Na4Be4AsP3 (Imm2) by r2SCAN meta-GGA -> lowest optical phonon at the zone centre (negative if imaginary) 91.15 cm⁻¹
fluorite-type PtSn2, (110)-plane biaxial strain: +1.2% by PET-OMAD-S (machine-learned potential) -> lowest optical phonon at the zone centre (negative if imaginary) 118.7 cm⁻¹
trigonal Bi2 In2 Se5 (P-3m1), (0001)-plane biaxial strain: -4.5% by SevenNet-0+D3(BJ) (machine-learned potential) -> lowest optical phonon at the zone centre (negative if imaginary) 19.82 cm⁻¹
trigonal Ba2 H2 Se1 (P-3m1) by optB88-vdW -> lowest optical phonon at the zone centre (negative if imaginary) 72.07 cm⁻¹
SiSn (Cm), at 6 GPa by PET-OMat-S (machine-learned potential) -> lowest optical phonon at the zone centre (negative if imaginary) 42.75 cm⁻¹
rhombohedral ordered InAs0.75Sb0.25 (R3m), (0001)-plane biaxial strain: -1.5% by PET-OMAD-S (machine-learned potential) -> lowest optical phonon at the zone centre (negative if imaginary) 29.41 cm⁻¹
rhombohedral F6 Na1 Rb2 Tl1 (R-3), -2.25% equibiaxial strain in (0001), other strain components zero by r2SCAN meta-GGA -> lowest optical phonon at the zone centre (negative if imaginary) -32.46 cm⁻¹, mean electronic relative permittivity 2.228, long-wavelength refractive index (mean over directions) 1.493, birefringence (extraordinary less ordinary index) 0.000
rhombohedral F6 Sn1 Sr1 (R-3m) by HSE06 hybrid DFT -> lowest optical phonon at the zone centre (negative if imaginary) -45.78 cm⁻¹
MgTaN2 (R-3m) by DFT (PBEsol) -> lowest optical phonon at the zone centre (negative if imaginary) 212.1 cm⁻¹
rhombohedral Cu2 In1 Sn4 (R-3m), (11-20)-plane biaxial strain: -2% by PET-OMAD-S (machine-learned potential) -> lowest optical phonon at the zone centre (negative if imaginary) 52.48 cm⁻¹
monoclinic Ag1 S4 Sn2 Y1 (P2/m) by r2SCAN meta-GGA -> lowest optical phonon at the zone centre (negative if imaginary) -50.82 cm⁻¹
NaMg2AlS4 (I-42m) by PET-MAD-S 1.6 (machine-learned potential) -> lowest optical phonon at the zone centre (negative if imaginary) 116.7 cm⁻¹, mean lattice thermal conductivity at 300 K 9.160 W/(m K), lattice thermal conductivity across the c axis at 300 K 9.317 W/(m K), lattice thermal conductivity along the c axis at 300 K 8.846 W/(m K), mean lattice thermal conductivity at 300 K with a single isotope of each element 9.276 W/(m K)